Computed values

formula  system  method  remark  quadrupole coupling C_Q of ¹⁷O [MHz]
a-InGaZnO4 model prepared by cooling at 270 K/ps  O atom (bonded to 2 In and 2 Zn; 3.83 Å from the defect) at an O vacancy (charge 0; the missing O was bonded to 1 In, 1 Ga and 1 Zn; nearest metals Ga at 1.6 Å, In at 2.4 Å, Zn at 2.5 Å, Zn at 2.8 Å and In at 3.0 Å)  HSE06 on r²SCAN geometries  such values missed their lab check; a learned potential made the glass; it may ionize in a larger cell  2.62